Computed values

Hf1 Ir1 O6 Pt1 [P21/c] by DFT (r2SCAN) → volume 11.0 Å³ per atom
V12Cu3Ga5N4 [R3], (10-10) surface by DFT (r2SCAN) → surface energy 2.53 J/m²
I1 Li1 O6 Sr2 [Fm-3m] by DFT (r2SCAN) → theoretical density 5.45 g/cm^3, atomisation energy per atom 4.37 eV atom⁻¹
Mo4Te3 [P21/m] by PET-MAD, harmonic, on a structure that the potential relaxed and DFT didn't → MLIP-predicted lowest ω_opt(Γ) (< 0 if imaginary) 2 cm-1, ML-potential frequency of the top Gamma-point phonon excluding the LO shift 259 cm-1, MLIP-predicted frequency of the softest cell-doubling mode (negative for an unstable mode) 1 cm-1, MLIP minimum phonon frequency ω_min (negative if imaginary, otherwise 0) 0 cm-1, phonon ω_max (MLIP) 262 cm-1, mean phonon frequency ⟨ω⟩ (MLIP) 128 cm-1